Calculated properties

formula  symmetry  experiment  method  remark  result
RbLiSeO4  P63  -  r²SCAN shifted to the HSE06 gap  -  long-wavelength refractive index 1.57; ion-clamped dielectric constant 2.48; RI at 589 nm 1.59; zero-frequency electronic birefringence Δn(0) 0.006; birefringence at 589 nm 0.006; Abbe coefficient 60
tetragonal Ag4 La1 Sr3  No. 123  -  r2SCAN  -  atomic volume 29 A^3/atom
orthorhombic As3 Ba3 In1  No. 64  -  r²SCAN+SOC  -  hole-band spin splitting 0.00 meV; valence-band spin-splitting coefficient α 0.00 eV Å; spin splitting of the conduction band 0.00 meV; CB spin-splitting coefficient α 0.00 eV Å
monoclinic Au6 Hf2 Ru1  No. 12  -  r2SCAN  -  ε_2^inter(3 eV) 19; ε_2^inter(5 eV) 8.6
monoclinic Ag1 Pt1 Sb6  No. 12  -  r²SCAN+rVV10  -  nearest-neighbour bond length d(Pt–Sb) 2.68 Å; nearest-neighbour bond length d(Ag–Sb) 2.79 Å
orthorhombic Cu1 Nd1 Se3 Sr1  No. 63  -  r²SCAN+rVV10  4f levels left out  ΔE_hull 0.0 meV/atom; density 5.83 g/cm3
tetragonal Ir6 Mn1 Mo1  No. 123  -  r2SCAN  -  occupation n_4d per Mo atom 5.1; occupied Mo 4d band centre relative to E_F -3.65 eV; occupation n_3d per Mn atom 5.5; occupied Mn 3d band centre relative to E_F -2.94 eV; occupation n_5d per Ir atom 7.9; occupied Ir 5d band centre relative to E_F -3.58 eV
FeF2  Pbca  FeF2 (tetragonal, P42/mnm): refractive index = 1.514 (single crystal, at 589 nm, in the basal plane, 298 K), refractive index = 1.524 (single crystal, at 589 nm, along c, 298 K)  r²SCAN+U shifted to the HSE06 gap  -  index of refraction along a at a wavelength of 589 nm 1.60; n (E ∥ b, λ = 589 nm) 1.59; refractive index along the c axis at 589 nm 1.60